With HSE06 hybrid DFT, we obtain for O_i in perovskite SnSrO3 [Pnma, orthorhombic] (remark: further charges may be stable) an ε(+1/0) − Ev of 0.79 eV, a donor ionization energy (+1/0) of 2.75 eV, an ε(0/-2) − Ev of 3.18 eV and an Ec − ε(0/-2) of 0.35 eV.

Calculations on H_i in monoclinic ordered Cd0.5Zn0.5Te [Cm, monoclinic] (in the growth that favours it most) with r²SCAN+rVV10 with HSE06 band edges yield a defect formation enthalpy with the Fermi energy at midgap of 2.11 eV.

Calculations on the (110) surface of HfW2O8 [P213] (ending in O (out of Hf2W2O5) over O, W, O, O, 2 O, O, Hf2W2O4 (out of Hf2W2O5) and O) with r2SCAN meta-GGA yield an occupied surface-state level above the bulk VBM of 0.53 eV and a direction-averaged surface stress (tensile positive) of 0.3 N/m.

With r²SCAN+rVV10, we obtain for monoclinic CuPtBa4 [P2/m, monoclinic] an average volume per atom of 44.8 Å³ per atom.